First-principles data

1. tetragonal In$_3$PdSr (space group I4mm, No. 107), (110)-oriented surface: DFT (r2SCAN) E$_{surf}$ 0.8 J m⁻²
2. orthorhombic Cu$_2$SiSeS$_2$ (space group Imm2, No. 44), (100)-oriented surface: DFT (r2SCAN) E$_{surf}$ 0.3 J m⁻²
3. monoclinic ordered AgBSe$_{1.5}$S$_{0.5}$ (space group C2, No. 5), (201)-oriented surface: DFT (r2SCAN) E$_{surf}$ 0.3 J m⁻²
4. monoclinic ordered Sc$_{0.25}$Al$_{0.75}$N (space group Cm, No. 8), (11-1)-oriented surface: DFT (r2SCAN) E$_{surf}$ 1.9 J m⁻²
5. cubic Pd$_7$Mn (space group Fm-3m, No. 225), (111)-oriented surface: DFT (r2SCAN) E$_{surf}$ 1.5 J m⁻²
6. tetragonal Ni$_9$NbSc$_2$ (space group P4/mmm, No. 123), (112)-oriented surface: DFT (r2SCAN) E$_{surf}$ 2.2 J m⁻²
7. monoclinic ZrHfC (space group C2/m, No. 12), (101)-oriented surface: DFT-PBEsol E$_{surf}$ 2.0 J m⁻²
8. cubic hafnium oxysulfide (space group P2$_1$3, No. 198), (210)-oriented surface: r2SCAN+rVV10 E$_{surf}$ 1.4 J m⁻²
9. monoclinic Sn$_3$S$_4$ (space group C2/m, No. 12), (201)-oriented surface: r2SCAN+rVV10 E$_{surf}$ 0.2 J m⁻²
10. hexagonal ZnEuGe (space group P6$_3$/mmc, No. 194), (10-12)-oriented surface: DFT (r2SCAN) E$_{surf}$ 0.9 J m⁻²
11. TiFeSb (space group F-43m), (210) surface: DFT (r2SCAN) E$_{surf}$ 1.6 J m⁻²
12. ThRu2 (space group Fd-3m), (210) surface: DFT (r2SCAN) (remark: perhaps lowered by a distortion) E$_{surf}$ 1.8 J m⁻²
13. ZrRhBi (space group F-43m), (110) surface: DFT (r2SCAN) E$_{surf}$ 1.5 J m⁻²
14. monoclinic TlSeS (space group C2, No. 5), (110)-oriented surface: r2SCAN+rVV10 E$_{surf}$ 0.3 J m⁻²
15. orthorhombic yttrium borate (space group Cmcm, No. 63), (010)-oriented surface: DFT (r2SCAN) E$_{surf}$ 1.0 J m⁻²
16. epsilon carbide (Fe$_3$C), (0001)-oriented surface: DFT (r2SCAN) E$_{surf}$ 2.5 J m⁻²